compound  system  method  remark  reaction energy ΔE_r (product relative to isolated reactants) [eV]
Si(110), with one H on each top Si atom  etch step H(g) → H (on the site's own Si), with the surface's Si-Si (the named bond) parted (the first reaction of H• near the Si-Si back bond of (*Si)(*SiH)SiH2; once the site has reacted with 1 H2), 1.25 nm² cell  rev-vdW-DF2//r²SCAN+rVV10  not checked against measurements  -1.56